DFT results

(112̄5) symmetric tilt grain boundary about the [11̄00] axis in hcp Hf by PBEsol+SOC + Landauer transport (remark: the same calculation in r2SCAN missed its lab check; a lower structure may exist; may depend on the cell's size) -> areal resistance 2.81 fΩ m², average electron reflection coefficient 61.6 %, Landauer conductance divided by cross-sectional area 0.2190 ×10¹⁵ S/m²
calcium interstitial in amorphous Si₄O₅N₂, q = +2, ensemble mean over amorphous models, lowest-energy site in each by r2SCAN meta-GGA (remark: a learned potential made the glass) -> Bader partial charge of calcium 1.68 e, net spin magnetization 0 Bohr magnetons
OH-terminated amorphous HfO₂ (6.7 OH nm⁻²), reaction C2F3O2* + H* → CF3COOH at a full inhibitor layer of CF3COOH (bound by CF3COOH + OH* → C2O2F3* + H2O; 4.2 per nm²), simulation cell cross-section 1.19 nm² by ωB97M-V//r2SCAN+rVV10 (remark: r2SCAN+rVV10 missed its lab check on layers' densities and losses; one patch of a glass that a learned potential made) -> activation energy 1.66 eV, overall reaction energy to the desorbed, non-interacting products 1.59 eV
GeSi₃ [P4̄m2, #115], vanadium substitutional on Si, ordered alloy, Wyckoff position 2g with 2 Si and 2 Ge neighbors at an average distance of 2.38 Å by r2SCAN meta-GGA (remark: may be far off, from a poor partition) -> Q_Bader(V), q = 0 0.97 e, Q_Bader(V), q = -1 0.97 e
amorphous mixed oxide of indium, gallium and zinc in the atomic proportions 1:1:2, O atom (bonded to 2 Ga and 1 Zn; 3.46 Å from the defect) at an O vacancy (charge +2; the missing O was bonded to 2 Ga and 1 Zn; nearest metals Zn at 1.9 Å, Ga at 2.2 Å, Zn at 2.5 Å, Zn at 2.6 Å and Ga at 2.9 Å) by LAK on r2SCAN geometries (remark: such values missed their lab check; a learned potential made the glass; includes a lasting rearrangement of the glass) -> ¹⁷O NMR quadrupolar coupling parameter C_Q 5.12 MHz
amorphous mixed oxide of indium, gallium and zinc in the atomic proportions 3:1:2, O atom (bonded to 2 In and 1 Ga; 3.41 Å from the defect) at interstitial H (charge -1; as a hydroxyl; nearest metals Ga at 2.4 Å, In at 2.6 Å, In at 2.7 Å, Zn at 3.3 Å and In at 3.6 Å) by r2SCAN meta-GGA (remark: not checked against measurements; a learned potential made the glass; it may ionize in a larger cell; metals trap two of the electrons, and in HSE06 such forms are almost never as stable as charge +1; without the cell's charged background, about 0.2 eV higher per unit of positive charge; with the core hole its sign may differ) -> initial-state chemical shift of the O 1s binding energy from its mean in the defect-free film -0.30 eV, initial-state O 1s core-level binding energy shift relative to the same atom in the defect-free structure 0.01 eV
gaseous InH2(AsH3), name: (arsine)dihydridoindium by B2GP-PLYP-D3(BJ)//ωB97X-D3(BJ) (remark: not checked against measurements) -> vertical ionisation energy (VIE) 6.70 eV, AIE 5.82 eV, vertical first electron affinity 0.71 eV, adiabatic EA 1.27 eV, negative-ion vertical detachment energy 1.78 eV
O interstitial in amorphous In-Ga-Zn-O (In:Ga:Zn = 3:2:1), at a site where it rests at charge 0 as a peroxide ion, with O bonded to In at 2.13 Å, and O bonded to In at 2.26 Å, In at 2.36 Å, In at 2.37 Å by DD-PBE0 (remark: a learned potential made the glass; not checked against measurements, and a related check on crystals missed; a single hole may be bound too weakly; one site in one model) -> (-/0) defect level below the bottom of the conduction band 0.17 eV, (2-/-) defect level below the bottom of the conduction band 1.78 eV, (-/0) defect level above the top of the valence band 3.09 eV, (2-/-) defect level above the top of the valence band 1.49 eV
silicon (111) surface with one Si–H bond per top-layer atom, reaction Si-H* + AlMe2(OiPr) → Si-AlMe(OiPr)* + CH4 (ligand exchange on a hydrogen-ended surface), slab area 1.15 nm² per cell by RPBE//r2SCAN+rVV10 (remark: not checked against measurements) -> energy barrier relative to the adsorbed reactants 1.23 eV, E(TS) − E(separated reactants) 1.62 eV, transition-state energy relative to the adsorbed products 1.68 eV, maximum rise in energy from any state to a later one on the full reaction and desorption profile 1.62 eV
N on O's site in amorphous InGaZnO4, charge -1, as a nitride ion, with N bonded to Ga at 1.85 Å, Zn at 1.97 Å, In at 2.09 Å, Zn at 2.12 Å by r2SCAN meta-GGA (remark: a learned potential made the glass) -> highest harmonic LVM wavenumber of the defect in a rigid host 736 cm^-1, net atomic charge of that N from Bader analysis -1.56 e
clean silicon (001) 2×1 surface with one phosphorus atom just beneath the site, reaction Si2H6(g) → Si2H5* + H* (dissociative adsorption) at the two atoms of one dimer (bare Si and bare Si), periodic surface cell, 2.36 nm² by r2SCAN+rVV10 -> formed Si-Si bond length in the final state (FS) 2.34 Å, d(H-Si) of the new bond, product 1.49 Å
C₂H₄ on non-crystalline Si₃N₄ with surface densities of 4.3 NH₂ and 4.3 NH per nm², molecular adsorption, coverage 0.86 nm⁻² by r2SCAN+rVV10 in VASP (remark: not checked against measurements; one small patch, and a learned potential made the glass; the surface is metastable, as it has a lower form; at best metastable, as a reacted form is lower in r2SCAN+rVV10) -> adsorption energy, defined as E(adsorbate/surface) − E(surface) − E(free adsorbate) -0.34 eV